Computed values

We ran r2SCAN shifted to the HSE06 gap on Sr2K3SbO6 (C2/m) and found that its direct-transition absorption onset at α = 1 × 10⁴ cm⁻¹ is 4.40 eV, its calculated absorption onset relative to the band gap is 0.39 eV, its direct-transition absorption onset at α = 10 × 10⁴ cm⁻¹ is 5.15 eV, its α_direct at λ = 589 nm is 0.00 per μm and its ideal solar cell efficiency for a 0.5 μm thick absorber with direct absorption only is 0.0 %.

We ran r²SCAN on Mg3Pd2Ga4 (C2/m) and found that its elastic shear modulus is 32.6 GPa, its Young's modulus is 87.0 GPa, its lateral contraction ratio ν is 0.33, its D_calc is 6.18 g/cc, its inverse volume compressibility is 84.4 GPa and its A_U is 1.5.

We ran r²SCAN on K2NiIO6 (C2/m) and found that its E_f is -1.04 eV per atom.

When TiRh3Ga2 (P4/mmm) is calculated with r²SCAN, the Ti 3d electron count per atom (filled states) is 2.7, the normalized first moment of the occupied Ti 3d projected density of states about E_F is -2.49 eV, the Rh 4d electron count per atom (filled states) is 8.4, the normalized first moment of the occupied Rh 4d projected density of states about E_F is -3.07 eV, the Ga 4s electron count per atom (filled states) is 1.0 and the normalized first moment of the occupied Ga 4s projected density of states about E_F is -7.95 eV.

When Au4ScLa (P4/mmm) is calculated with r²SCAN, the plasma energy ħω_p is 4.23 eV, the √⟨v_F²⟩ is 5.64 ×10⁵ m/s, the ρ_0λ product is 16.4 ×10⁻¹⁶ Ω m², the lowest plasma frequency ω_p is 4.22 eV, the ω_p,max is 4.24 eV and the resistivity scaling figure of merit ρλ for the best axis is 16.2 ×10⁻¹⁶ Ω m².

We ran r2SCAN+rVV10 on BiBeNb (Cmcm) and found that its mean interband ε″ (800–2500 nm) is 24.

We ran r2SCAN+U on KTl2Co2F7 (C2) and found that its average volume per atom is 15.3 Å³ per atom.

When CuK6Si2O8 (P-1) is calculated with HSE06, the largest unsigned sphere-projected magnetic moment among copper sites is 0.68 μ_B.